Calculated properties

Compound, Symmetry, Functional, Remark, Formation energy referenced to the P21 phases of YNbO4 and YTaO4 [meV/atom]
NbTaY2O8, P1, PW91, doubtful: it includes the strain energy of another functional's geometry, 0.777